{"formula": "GeSb2Se4", "case": "ultrathin sheet, biaxial in-plane strain ε = +0.75%", "xc": "rev-vdW-DF2", "remark": "doubtful", "electron work function [eV]": 5.09}
{"formula": "Sn2VSe6", "case": "ultrathin sheet", "xc": "PBEsol", "electron work function [eV]": 5.66}
{"formula": "TiVP2S6", "case": "sheet", "xc": "LDA", "electron work function [eV]": 4.48}
{"formula": "NbMoTe4", "case": "ultrathin sheet, biaxial in-plane strain ε = +1%", "xc": "PBEsol", "electron work function [eV]": 5.09}
{"formula": "HfSTe", "case": "sheet", "xc": "PBEsol", "electron work function [eV]": 5.29}
{"formula": "GeSc2Te4", "case": "sheet", "xc": "r2SCAN", "remark": "doubtful", "electron work function [eV]": 4.97}
{"formula": "ordered Zr0.5Ti0.5Se2", "case": "ultrathin sheet", "xc": "PBEsol", "remark": "doubtful: the k-mesh, or the interpolation on it, may be too coarse", "electron work function [eV]": 5.31}
{"formula": "TaInPBr", "case": "ultrathin sheet", "xc": "LDA", "remark": "doubtful", "electron work function [eV]": 3.88}
{"formula": "TiSe2", "case": "ultrathin sheet, biaxial in-plane strain ε = -0.5%", "xc": "revPBE", "electron work function [eV]": 5.22}
{"formula": "FeGaO2Cl2", "case": "ultrathin sheet, using the FeAlO2Cl2 cell parameters", "xc": "PBEsol", "remark": "doubtful", "electron work function [eV]": 6.32}
{"formula": "Ge2S2TeSe", "case": "sheet, +1.6% biaxial strain in its plane", "xc": "LDA", "remark": "doubtful", "electron work function [eV]": 5.18}
{"formula": "InSbSe2Te", "case": "ultrathin sheet, using the BiSbSe2Te cell parameters", "xc": "PBEsol", "electron work function [eV]": 5.68}